Calculated properties

ScSbSeSTe, sheet; LDA (remark: doubtful: it includes the strain energy of another functional's geometry); energy of mixing from ScSbSe2Te and ScSbS2Te as such sheets: -0.173 meV/atom